1. trigonal tungsten semicarbide [P3̄1m], Re dissolved, chemical potentials bounded by the elemental phases or spontaneous vacancy formation, competing compounds not considered: RPBE on r2SCAN geometries (remark: the same calculation in r2SCAN missed its lab check) equilibrium activation energy of diffusion by W vacancies, from its most stable site (W-rich) 3.88 eV, equilibrium activation energy of diffusion by W vacancies, from its most stable site (C-rich) 3.82 eV